Computed values

Q: What does r2SCAN + transition-state theory give for interstitial H in amorphous InGaZnO4 of low density (5.53 g/cm³) (168-atom sample no. 2) (remark: a learned potential made the glass; the activation energy is too high, to judge by measurements)?
A: The activation energy for defect diffusion (charge +1, 100–400 °C) is 1.27 eV and the log₁₀(D₀ / cm² s⁻¹) for charge state +1, 100–400 °C is -2.0.